Simulation summary

compound; space group; functional; formation energy per atom [eV per atom]
In3AsS2; Immm; GGA-PBEsol; -0.39